Task: estimate the r²SCAN result for AuPdRhZr (space group #47) (+0.8% [010] uniaxial strain).
Answer: first-shell Zr bond distance (max.) 2.927 Å and ⟨ε⊥⟩ -0.271 %

Task: estimate the HSE06+D3 result for zirconium trisulfide (ZrS₃) (space group #11) (+2% [100] uniaxial strain).
Answer: first-shell Zr bond distance (max.) 2.753 Å and ⟨ε⊥⟩ -0.244 %

Task: estimate the r2SCAN+rVV10 result for ZrW2S5Se (space group Cm) (at 6 GPa).
Answer: first-shell Zr bond distance (max.) 2.627 Å and volumetric change -10.08 %

Q: What does r2SCAN+D3(BJ) give for Zr₃S₃SeTe₂ (space group #8) (-1.5% biaxial strain parallel to (001))?
A: The first-shell Zr bond distance (max.) is 2.938 Å and the out-of-plane strain normal to (001) is 0.716 %.

Q: What does r²SCAN give for VTi₃Zr₂O₂ (space group #44) (-3.6% [010] uniaxial strain)?
A: The first-shell Zr bond distance (max.) is 2.326 Å and the ⟨ε⊥⟩ is 0.818 %.

Task: estimate the r²SCAN result for C49 zirconium disilicide.
Answer: first-shell Zr bond distance (max.) 2.981 Å

Q: What does r²SCAN give for Zr4CN (space group Cmmm) (-2% biaxial strain in the (010) plane)?
A: The first-shell Zr bond distance (max.) is 2.313 Å and the out-of-plane strain normal to (010) is 1.247 %.

Task: estimate the r²SCAN result for GaAl₂Zr₆C₃ (space group #12) (-2% biaxial strain parallel to (001)).
Answer: first-shell Zr bond distance (max.) 2.283 Å and out-of-plane strain normal to (001) 1.225 %